First-principles data

According to r2SCAN+D3(BJ)+SOC, SrMo₆PS₇ (space group P1) (middle one of the dopant pairs) (remark: doubtful: it includes the strain energy of another functional's geometry) has a defect pairing energy (negative when pairing is favourable) of -0.711 eV.

At the TM level, Hf13Re2Te10 (space group I4) (far pair) (remark: doubtful: it includes the strain energy of another functional's geometry) shows a defect pairing energy (negative when pairing is favourable) of 1.149 eV.